Calculated properties

According to r2SCAN+rVV10, Ru (0001) on ZnTiO$_{3}$ (10$\bar{1}$4) has an equilibrium interfacial distance d$_{0}$ of 1.60 Å. At the r2SCAN+rVV10 with HSE06 band edges level, a film of WC (10$\bar{1}$0) on rhombohedral GeTe (11$\bar{2}$0) (remark: this method failed a lab check: a barrier's change between two metals on one substrate) shows an n-SBH of 0.784 eV. According to r2SCAN+rVV10, a Pt (100)/PbClF (001) stack has a minimum atom–atom distance between film and substrate of 2.36 Å and an interface dipole potential of 0.338 eV. At the r2SCAN+rVV10 level, a LaAsTe (001)/AlP (110) stack shows a work per unit area to separate the interface into two free surfaces of 0.733 J m⁻², a minimum atom–atom distance between film and substrate of 2.65 Å and an interface dipole potential of -0.918 eV. According to r2SCAN+rVV10, a Hf (10$\bar{1}$0)/NiSi (011) stack has a work per unit area to separate the interface into two free surfaces of 5.34 J m⁻², a minimum atom–atom distance between film and substrate of 2.66 Å and a work function of Hf minus that of NiSi of -0.751 eV. At the r2SCAN+rVV10 level, a TmAu (110)/InGaAs$_{2}$ (100) [zincblende (110)] stack (remark: this method failed a lab check: work of separation) shows a work per unit area to separate the interface into two free surfaces of 1.78 J m⁻². At the HSE06 with spin–orbit coupling level, the Zn$_{0.0625}$Cd$_{0.4375}$Mg$_{0.5}$Se–Mg$_{0.625}$Cd$_{0.375}$Te heterointerface grown on Zn$_{0.6875}$Cd$_{0.3125}$Te(110) shows a conduction-band edge of Mg0.625Cd0.375Te above that of Zn0.0625Cd0.4375Mg0.5Se of 0.929 eV, a valence-band edge of Zn0.0625Cd0.4375Mg0.5Se above that of Mg0.625Cd0.375Te of -0.772 eV, a calculated band gap E$_{g}$ of Zn$_{0.0625}$Cd$_{0.4375}$Mg$_{0.5}$Se of 2.00 eV and a calculated band gap E$_{g}$ of Mg0.625Cd0.375Te of 2.15 eV. At the r2SCAN+rVV10 level, Zr$_{2}$Ni$_{2}$Si$_{3}$ (C2/m, monoclinic) (partner: Cu(111)) shows a r2SCAN+rVV10 work of adhesion W$_{ad}$ with Cu(111) of 2.82 J m⁻², a ratio of work of adhesion to work of cohesion for the interface with Cu(111) (DFT, r2SCAN+rVV10) of 0.76 and a r2SCAN+rVV10 interfacial energy with Cu(111) of 0.99 J m⁻². According to r2SCAN+rVV10 with HSE06 band edges, a film of Er (10$\bar{1}$0) on LaAsTe (001) (remark: this method failed a lab check: a barrier's change between two metals on one substrate; 4f levels left out) has an n-SBH of -0.128 eV and a p-SBH of 0.583 eV. According to r2SCAN+rVV10 with HSE06 band edges, cubic C (111) grown on CaCd$_{2}$P$_{2}$ (0001) has a conduction-band edge of C above that of CaCd$_{2}$P$_{2}$ of 3.63 eV. According to r2SCAN+rVV10, a HfGeO$_{4}$ (001)/Sb$_{2}$TeSe$_{2}$ (0001) stack has a work per unit area to separate the interface into two free surfaces of 0.321 J m⁻², a minimum atom–atom distance between film and substrate of 3.27 Å and an interface dipole potential of 0.456 eV. According to a dielectric-dependent hybrid with spin–orbit coupling, Ba0.5Sr0.5TiO3/Na0.5Ag0.5TaO3 on K0.5Ag0.5TaO3(001) has a valence-band edge of Ba$_{0.5}$Sr$_{0.5}$TiO$_{3}$ above that of Na$_{0.5}$Ag$_{0.5}$TaO$_{3}$ of -0.00130 eV, a calculated band gap E$_{g}$ of Ba$_{0.5}$Sr$_{0.5}$TiO$_{3}$ of 3.28 eV and a calculated band gap E$_{g}$ of Na$_{0.5}$Ag$_{0.5}$TaO$_{3}$ of 3.62 eV. At the r2SCAN+rVV10 level, a CaAgAs (10$\bar{1}$0)/BaS$_{3}$ (100) stack shows a work per unit area to separate the interface into two free surfaces of 1.66 J m⁻², a minimum atom–atom distance between film and substrate of 2.33 Å and an interface dipole potential of -0.449 eV. According to r2SCAN+rVV10, a MgBe$_{2}$N$_{2}$ (0001)/PtS$_{2}$ (0001) stack has a work per unit area to separate the interface into two free surfaces of 0.393 J m⁻², a minimum atom–atom distance between film and substrate of 2.71 Å and an interface dipole potential of -0.317 eV. At the r2SCAN+rVV10 level, a CaZrO$_{3}$ (100)/La$_{2}$Zr$_{2}$O$_{7}$ (110) stack shows a work per unit area to separate the interface into two free surfaces of 1.06 J m⁻², a minimum atom–atom distance between film and substrate of 2.15 Å and an interface dipole potential of 0.308 eV. At the r2SCAN+rVV10 with HSE06 band edges level, P212121 KAs(001) on R-3m KErS2(0001) (remark: 4f levels left out) shows a valence-band edge of KAs above that of KErS$_{2}$ of 1.57 eV and a conduction-band edge of KAs above that of KErS$_{2}$ of -0.286 eV.